[SCAN] ZrGeO4 (P21/c) (remark: doubtful: it includes the strain energy of another functional's geometry): formation energy per atom = -2.74 eV per atom
[HSE] GaVO4 (gallium orthovanadate) (No. 30): formation energy per atom = -2.12 eV per atom